Compound; Symmetry; System; Method; Remark; Zn-Si bond length (3 nearest Si atoms) [Å]; Zn–Si bond-stretching stiffness for each of the 3 Si atoms closest to Zn [eV/Å²]; Interatomic distance r(Zn–Si) to the 4th closest Si atom [Å]; Zn–Si stretching force constant for the 4th nearest Si atom [eV/Å²]
4H-SiC; P63mc; Zn on C's site, 4H polytype, hexagonal (h) C site, charge +1, 3 unpaired electrons; DFT (PBEsol); "its small supercell probably lowers the symmetry; from a small supercell, whose images affect the defect strongly"; 2.19; 11.2; 2.20; 10.3